Compound & Case & Theory & Remark & Initial-state In 1s core-level shift (CLS) from the mean In binding energy in the defect-free film [eV] & Initial-state indium 1s core-electron binding energy minus that of the same atom without the defect [eV] \\
\hline
a-In–Ga–Zn–O with cation ratio In:Ga:Zn = 1:4:1 & In atom (bonded to 5 O; to 6 O without the defect; 3.96 Å from the defect) at an O vacancy (charge +2; the missing O was bonded to 2 Ga and 1 Zn; nearest metals Zn at 2.0 Å, Ga at 2.4 Å, Ga at 3.0 Å, Zn at 3.5 Å and In at 3.6 Å) & r²SCAN & not checked against measurements; a learned potential made the glass; without the cell's charged background, about 0.2 eV higher per unit of positive charge; with the core hole its sign may differ & -0.17 & 0.26 \\
amorphous In-Ga-O with In:Ga = 1:1 & In atom (bonded to 5 O; 3.10 Å from the defect) at an O vacancy holding one H (charge -1; as H on metal; the missing O was bonded to 3 In and 1 Ga; nearest metals Ga at 1.9 Å, In at 2.4 Å, In at 2.6 Å, In at 2.7 Å and In at 3.1 Å) & r²SCAN & not checked against measurements; a learned potential made the glass; it may ionize in a larger cell; metals trap two of the electrons, and in HSE06 such forms are almost never as stable as charge +1; includes a lasting rearrangement of the glass; without the cell's charged background, about 0.2 eV higher per unit of positive charge; with the core hole its sign may differ & -0.39 & -0.26 \\
amorphous In-Zn-O with In:Zn = 1:5 & In atom (bonded to 4 O; 3.70 Å from the defect) at an O vacancy holding two H (charge 0; as two H on metals; the missing O was bonded to 2 In and 2 Zn; nearest metals Zn at 1.9 Å, In at 2.2 Å, In at 2.5 Å, Zn at 2.7 Å and Zn at 3.6 Å) & r²SCAN & not checked against measurements; a learned potential made the glass; with the core hole its sign may differ & 0.56 & 0.05 \\
a-In–Ga–Zn–O with cation ratio In:Ga:Zn = 3:1:2 & In atom (bonded to 5 O; to 6 O without the defect; 2.28 Å from the defect) at an O vacancy with one H 2.3 Å away (charge -1; as H on metal; the missing O was bonded to 3 In and 1 Ga; the metals nearest to the vacant site are Ga at 1.8 Å, In at 2.1 Å, In at 2.3 Å, In at 2.7 Å and Zn at 3.0 Å) & r²SCAN & not checked against measurements; a learned potential made the glass; the structure isn't a minimum in HSE06; it may ionize in a larger cell; metals trap two of the electrons, and in HSE06 such forms are almost never as stable as charge +1; without the cell's charged background, about 0.2 eV higher per unit of positive charge; with the core hole its sign may differ & 0.40 & 0.30 \\
amorphous In-Zn-O with In:Zn = 1:3 & In atom (bonded to 5 O; 3.84 Å from the defect) at an O vacancy holding one H (charge -1; as H on metal; the missing O was bonded to 2 In and 2 Zn; nearest metals Zn at 1.9 Å, In at 1.9 Å, Zn at 2.1 Å, In at 2.4 Å and Zn at 2.7 Å) & r²SCAN & not checked against measurements; a learned potential made the glass; it may ionize in a larger cell; metals trap two of the electrons, and in HSE06 such forms are almost never as stable as charge +1; without the cell's charged background, about 0.2 eV higher per unit of positive charge; with the core hole its sign may differ & 0.03 & -0.07 \\
amorphous In-Ga-O with In:Ga = 1:2 & In atom (with a share of the trapped electrons; neighbours O at 2.14, 2.20, 2.28, 2.34, 2.53 and 2.62 Å; nearest metal In at 2.69 Å; 2.66 Å from the defect) at interstitial H (charge -1; as a hydroxyl; nearest metals Ga at 2.4 Å, Ga at 2.6 Å, In at 2.7 Å, Ga at 2.9 Å and In at 2.9 Å) & r²SCAN & not checked against measurements; a learned potential made the glass; metals trap two of the electrons, and in HSE06 such forms are almost never as stable as charge +1; includes a lasting rearrangement of the glass; without the cell's charged background, about 0.2 eV higher per unit of positive charge; with the core hole its sign may differ & 0.29 & 0.38 \\
amorphous In-Ga-Zn oxide (In:Ga:Zn = 2:1:2) & In atom (bonded to 4 O; 3.82 Å from the defect) at an O vacancy (charge +2; the missing O was bonded to 1 In, 1 Ga and 1 Zn; nearest metals Zn at 2.7 Å, Zn at 2.7 Å, Ga at 2.8 Å, In at 3.1 Å and Ga at 3.6 Å) & r²SCAN & not checked against measurements; a learned potential made the glass; includes a lasting rearrangement of the glass; without the cell's charged background, about 0.2 eV higher per unit of positive charge; with the core hole its sign may differ & 0.11 & -0.03 \\
amorphous In-Ga-O with In:Ga = 2:1 & In atom (bonded to 6 O; to 5 O without the defect; 2.53 Å from the defect) at interstitial H (charge +1; as a hydroxyl; nearest metals In at 2.5 Å, In at 2.5 Å, In at 2.8 Å, In at 3.0 Å and In at 3.1 Å) & r²SCAN & not checked against measurements; a learned potential made the glass; without the cell's charged background, about 0.2 eV higher per unit of positive charge; with the core hole its sign may differ & 0.40 & 0.37 \\
a-In–Ga–Zn–O with cation ratio In:Ga:Zn = 5:1:3 & In atom (bonded to 5 O; 3.86 Å from the defect) at an O vacancy (charge +2; the missing O was bonded to 2 In and 1 Ga; nearest metals In at 1.4 Å, In at 2.5 Å, Zn at 2.9 Å, Ga at 3.0 Å and Zn at 3.3 Å) & r²SCAN & not checked against measurements; a learned potential made the glass; includes a lasting rearrangement of the glass; without the cell's charged background, about 0.2 eV higher per unit of positive charge; with the core hole its sign may differ & -0.46 & -0.20 \\
amorphous InGaZnO4 & In atom (bonded to 4 O and 1 H; to 5 O without the defect; 1.85 Å from the defect) at an O vacancy holding one H (charge -1; as H on metal; the missing O was bonded to 2 In, 1 Ga and 1 Zn; nearest metals In at 1.8 Å, Zn at 1.9 Å, Ga at 2.3 Å, In at 2.6 Å and Zn at 3.0 Å) & r²SCAN & not checked against measurements; a learned potential made the glass; it may ionize in a larger cell; metals trap two of the electrons, and in HSE06 such forms are almost never as stable as charge +1; without the cell's charged background, about 0.2 eV higher per unit of positive charge; with the core hole its sign may differ & -0.58 & -0.17 \\
a-In–Ga–Zn–O with cation ratio In:Ga:Zn = 3:1:1 & In atom (bonded to 6 O; 3.94 Å from the defect) at interstitial H (charge -1; as H on metal; nearest metals Zn at 1.6 Å, In at 2.3 Å, In at 2.6 Å, Zn at 3.7 Å and Ga at 3.7 Å) & r²SCAN & not checked against measurements; a learned potential made the glass; usually not the lowest form at this charge; includes a lasting rearrangement of the glass; without the cell's charged background, about 0.2 eV higher per unit of positive charge; with the core hole its sign may differ & -0.19 & 0.02 \\
amorphous In-Zn-O with In:Zn = 5:1 & In atom (neighbours O at 2.08, 2.13, 2.17 and 2.20 Å; H at 1.86 Å; nearest metal In at 3.15 Å; 1.86 Å from the defect) at an O vacancy holding one H (charge +1; as H on metal; the missing O was bonded to 3 In; nearest metals In at 2.0 Å, In at 2.0 Å, In at 2.2 Å, Zn at 3.3 Å and In at 3.6 Å) & r²SCAN & not checked against measurements; a learned potential made the glass; without the cell's charged background, about 0.2 eV higher per unit of positive charge; with the core hole its sign may differ & 0.65 & 0.56 \\
a-In–Ga–Zn–O with cation ratio In:Ga:Zn = 10:1:1 & In atom (bonded to 6 O; 2.37 Å from the defect) at interstitial H (charge -1; as a hydroxyl; nearest metals In at 2.4 Å, In at 2.5 Å, In at 2.7 Å, In at 2.9 Å and Ga at 3.2 Å) & r²SCAN & not checked against measurements; a learned potential made the glass; it may ionize in a larger cell; metals trap two of the electrons, and in HSE06 such forms are almost never as stable as charge +1; includes a lasting rearrangement of the glass; without the cell's charged background, about 0.2 eV higher per unit of positive charge; with the core hole its sign may differ & -0.50 & -0.15 \\
a-In–Ga–Zn–O with cation ratio In:Ga:Zn = 2:1:1 & In atom (bonded to 5 O; 3.88 Å from the defect) at an O vacancy holding one H (charge +1; as H on metal; the missing O was bonded to 1 In, 2 Ga and 1 Zn; nearest metals Ga at 1.8 Å, Zn at 1.8 Å, In at 2.2 Å, Ga at 2.9 Å and In at 3.7 Å) & r²SCAN & not checked against measurements; a learned potential made the glass; without the cell's charged background, about 0.2 eV higher per unit of positive charge; with the core hole its sign may differ & 0.32 & -0.08 \\
a-In–Ga–Zn–O with cation ratio In:Ga:Zn = 2:1:3 & In atom (bonded to 5 O; 2.18 Å from the defect) at an O vacancy (charge 0; the missing O was bonded to 2 In and 1 Zn; nearest metals Zn at 1.3 Å, In at 2.1 Å, In at 2.2 Å, Ga at 2.9 Å and Ga at 3.0 Å) & r²SCAN & not checked against measurements; a learned potential made the glass; with the core hole its sign may differ & 0.76 & 0.42 \\
amorphous In-Zn-O with In:Zn = 1:2 & In atom (bonded to 5 O; 3.59 Å from the defect) at an O vacancy holding two H (charge 0; as two H on metals; the missing O was bonded to 1 In and 3 Zn; nearest metals Zn at 1.9 Å, Zn at 2.0 Å, In at 2.1 Å, Zn at 2.7 Å and Zn at 2.9 Å) & r²SCAN & not checked against measurements; a learned potential made the glass; with the core hole its sign may differ & 0.23 & 0.15 \\
amorphous In-Ga-Zn oxide (In:Ga:Zn = 4:1:1) & In atom (with a share of the trapped electrons; neighbours O at 2.06, 2.15 and 2.15 Å; nearest metal In at 2.74 Å; 4.9 Å from the defect) at interstitial H (charge -1; as a hydroxyl; nearest metals Zn at 2.5 Å, In at 2.5 Å, In at 2.7 Å, In at 2.8 Å and In at 3.0 Å) & r²SCAN & not checked against measurements; a learned potential made the glass; metals trap two of the electrons, and in HSE06 such forms are almost never as stable as charge +1; includes a lasting rearrangement of the glass; without the cell's charged background, about 0.2 eV higher per unit of positive charge; with the core hole its sign may differ & 0.45 & 0.86 \\
amorphous In-Ga oxide (In:Ga = 3:1) & In atom (bonded to 5 O; 3.93 Å from the defect) at an O vacancy with one H 3.6 Å away (charge -1; as H on metal; the missing O was bonded to 3 In and 1 Ga; the metals nearest to the vacant site are Ga at 1.3 Å, In at 1.7 Å, In at 2.6 Å, In at 2.6 Å and In at 3.7 Å) & r²SCAN & not checked against measurements; a learned potential made the glass; metals trap two of the electrons, and in HSE06 such forms are almost never as stable as charge +1; without the cell's charged background, about 0.2 eV higher per unit of positive charge; with the core hole its sign may differ & 0.18 & 0.01 \\
a-In–Ga–Zn–O with cation ratio In:Ga:Zn = 3:2:1 & In atom (neighbours O at 2.03, 2.07, 2.20 and 2.21 Å; H at 1.86 Å; nearest metal Ga at 3.10 Å; 1.86 Å from the defect) at interstitial H (charge -1; as H on metal; nearest metals In at 1.9 Å, In at 2.2 Å, In at 2.7 Å, In at 2.8 Å and Ga at 2.9 Å) & r²SCAN & not checked against measurements; a learned potential made the glass; usually not the lowest form at this charge; without the cell's charged background, about 0.2 eV higher per unit of positive charge; with the core hole its sign may differ & 0.00 & -0.18 \\
amorphous In-Zn-O with In:Zn = 2:1 & In atom (bonded to 6 O; 2.88 Å from the defect) at interstitial H (charge +1; as a hydroxyl; nearest metals Zn at 2.4 Å, Zn at 2.6 Å, In at 2.7 Å, In at 2.9 Å and In at 2.9 Å) & r²SCAN & not checked against measurements; a learned potential made the glass; without the cell's charged background, about 0.2 eV higher per unit of positive charge; with the core hole its sign may differ & 0.52 & 0.34 \\
amorphous In-Ga-Zn oxide (In:Ga:Zn = 1:1:4) & In atom (bonded to 5 O; 3.56 Å from the defect) at an O vacancy (charge 0; the missing O was bonded to 4 Zn; nearest metals Zn at 1.6 Å, Zn at 1.9 Å, Zn at 1.9 Å, Zn at 3.0 Å and In at 3.6 Å) & r²SCAN & not checked against measurements; a learned potential made the glass; with the core hole its sign may differ & -0.06 & -0.12 \\
a-In–Ga–Zn–O with cation ratio In:Ga:Zn = 4:2:3 & In atom (bonded to 5 O; 3.54 Å from the defect) at an O vacancy (charge 0; the missing O was bonded to 1 In, 1 Ga and 1 Zn; nearest metals Ga at 1.7 Å, Zn at 1.9 Å, In at 2.4 Å, Zn at 3.0 Å and Zn at 3.5 Å) & r²SCAN & not checked against measurements; a learned potential made the glass; with the core hole its sign may differ & -0.15 & -0.04 \\
amorphous In-Ga-Zn oxide (In:Ga:Zn = 5:1:6) & In atom (bonded to 6 O; 3.38 Å from the defect) at an O vacancy holding one H (charge +1; as H on metal; the missing O was bonded to 2 In and 2 Zn; nearest metals In at 1.8 Å, In at 2.1 Å, Zn at 2.4 Å, Zn at 2.7 Å and Zn at 2.9 Å) & r²SCAN & not checked against measurements; a learned potential made the glass; includes a lasting rearrangement of the glass; without the cell's charged background, about 0.2 eV higher per unit of positive charge; with the core hole its sign may differ & -0.21 & -0.01 \\